DFT results

With r²SCAN, we obtain for Mo2Co5Rh (space group Amm2, no. 38) ((010)-plane biaxial strain: +3%, cell clamped out of plane) a N(E) within ~0.2 eV of EF of 0.620 states/eV per atom, a spin polarization near EF of 16.03 % and a maximum site-projected spin moment of 1.126 Bohr magnetons.

Calculations on MgTaIr2 (space group P4/mmm, no. 123) with HSE yield a N(E) within ~0.2 eV of EF of 0.451 states/eV per atom and an average vF of 5.897 10⁵ m/s.